Calculated properties

Q: What does r2SCAN give for PtInSb (space group P4/nmm, tetragonal)?
A: The unscreened plasma energy of free electrons is 5.57 eV, the least unscreened plasma energy over polarisations is 4.74 eV, the lowest plasmon is 13.85 eV, the plasmonic quality −ε1/ε2 at 633 nm is 0.09, the sunlight absorbed by an opaque piece is 40 % and the daylight through a 10 nm film is 29 %.

Q: What does r2SCAN give for Hf3Zr5N2 (space group Ibam, orthorhombic)?
A: The unscreened plasma energy of free electrons is 3.25 eV, the least unscreened plasma energy over polarisations is 2.36 eV, the lowest plasmon is 16.60 eV, the plasmonic quality −ε1/ε2 at 633 nm is 0.25, the sunlight absorbed by an opaque piece is 40 % and the daylight through a 10 nm film is 30 %.

Task: estimate the r2SCAN+rVV10 result for Sn3Sb4 (space group R-3m, rhombohedral).
Answer: unscreened plasma energy of free electrons 4.19 eV, least unscreened plasma energy over polarisations 4.08 eV, lowest plasmon 14.81 eV, plasmonic quality −ε1/ε2 at 633 nm 1.6, sunlight absorbed by an opaque piece 15 % and daylight through a 10 nm film 13 %

Task: estimate the r2SCAN+rVV10 result for C20H28AuS6 (space group P-1, triclinic).
Answer: unscreened plasma energy of free electrons 0.72 eV, least unscreened plasma energy over polarisations 0.01 eV, lowest plasmon 0.50 eV, interband onset 0.70 eV, width of clear window above plasmon 0.20 eV and sunlight absorbed by an opaque piece 86 %

Q: What does r2SCAN give for Sc8GaS4 (space group I4/m, tetragonal)?
A: The unscreened plasma energy of free electrons is 2.01 eV, the least unscreened plasma energy over polarisations is 1.80 eV, the lowest plasmon is 16.91 eV, the plasmonic quality −ε1/ε2 at 633 nm is 0.00, the sunlight absorbed by an opaque piece is 49 % and the daylight through a 10 nm film is 37 %.

Q: What does r2SCAN give for LaZnZr2N4 (space group Cmcm, orthorhombic)?
A: The unscreened plasma energy of free electrons is 2.75 eV, the least unscreened plasma energy over polarisations is 1.31 eV, the lowest plasmon is 1.60 eV, the interband onset is 0.53 eV, the width of clear window above plasmon is 1.42 eV and the sunlight absorbed by an opaque piece is 67 %.

Q: What does r2SCAN give for SrZn2 (space group Imma)?
A: The unscreened plasma energy of free electrons is 3.77 eV, the least unscreened plasma energy over polarisations is 3.51 eV, the lowest plasmon is 10.81 eV, the plasmonic quality −ε1/ε2 at 633 nm is 0.21, the sunlight absorbed by an opaque piece is 35 % and the daylight through a 10 nm film is 24 %.

Q: What does r2SCAN give for Ir2TaSi (space group Cmcm, orthorhombic)?
A: The unscreened plasma energy of free electrons is 3.74 eV, the least unscreened plasma energy over polarisations is 2.90 eV, the lowest plasmon is 23.51 eV, the sunlight absorbed by an opaque piece is 47 %, the daylight through a 10 nm film is 16 % and the width of hyperbolic range is 0.00 eV.

Task: estimate the r2SCAN+rVV10 result for CsSnI4 (space group Cmcm).
Answer: unscreened plasma energy of free electrons 1.59 eV, least unscreened plasma energy over polarisations 0.39 eV, lowest plasmon 0.85 eV, interband onset 0.98 eV, width of clear window above plasmon 0.13 eV and sunlight absorbed by an opaque piece 80 %

Q: What does r2SCAN give for TaNbAu (space group P21/m, monoclinic)?
A: The unscreened plasma energy of free electrons is 3.87 eV, the least unscreened plasma energy over polarisations is 3.00 eV, the lowest plasmon is 15.76 eV, the plasmonic quality −ε1/ε2 at 633 nm is 0.18, the sunlight absorbed by an opaque piece is 37 % and the daylight through a 10 nm film is 20 %.

Task: estimate the r2SCAN+rVV10 result for Y5Bi4Te (space group Immm, orthorhombic).
Answer: unscreened plasma energy of free electrons 3.10 eV, least unscreened plasma energy over polarisations 3.00 eV, lowest plasmon 0.79 eV, width of clear window above plasmon 0.00 eV, sunlight absorbed by an opaque piece 61 % and daylight through a 10 nm film 33 %

Task: estimate the r2SCAN result for CuAu2Zn (space group I-4m2, tetragonal).
Answer: unscreened plasma energy of free electrons 8.37 eV, least unscreened plasma energy over polarisations 8.03 eV, plasmonic quality −ε1/ε2 at 633 nm 2.9, sunlight absorbed by an opaque piece 21 %, daylight through a 10 nm film 49 % and width of hyperbolic range 0.00 eV